First-principles data

r2SCANh predicts that Be3 H4 Te5 Zn4 (P1) has a V/N of 20.3 Å3/atom.
DFT (r2SCAN) gives C1 N4 Nb4 (I4/m) a V/N of 11.6 Å3/atom.
r2SCAN+rVV10 predicts that Hg1 I1 O6 Sc1 (P-31c) has a V/N of 13.0 Å3/atom.
r2SCAN+rVV10 predicts that F4 K1 Tl3 (P4/nmm) has a V/N of 20.3 Å3/atom.
DFT (r2SCAN) predicts that inverse spinel MgGa2O4 (Imma) has a V/N of 10.1 Å3/atom.
DFT (r2SCAN) predicts that Bi2MgCdZnI12 (P312) has a V/N of 40.5 Å3/atom.
DFT (r2SCAN) gives KRh6B3 (P-62m) a V/N of 16.9 Å3/atom.
r2SCAN+rVV10 predicts that ordered Zr1.5Ti1.5W2S10 (P3) has a V/N of 20.6 Å3/atom.
r2SCAN+rVV10 predicts that Na3 Pd4 Sc3 Te14 (R3m) has a V/N of 26.6 Å3/atom.
DFT-PBEsol predicts that Pt4 V1 (I4/m) has a V/N of 14.5 Å3/atom.
hybrid DFT (HSE06) predicts that Ce1 Ge7 O16 (C2) has a V/N of 17.5 Å3/atom.
DFT (r2SCAN) predicts that Ag1 B4 Mo4 Sb1 (P2221) has a V/N of 12.9 Å3/atom.